Simulation summary

1. KYSn2O6 [Amm2]: MACE-MPA-0+D3(BJ) (machine-learned potential) cell volume per atom 13.4 Å³/atom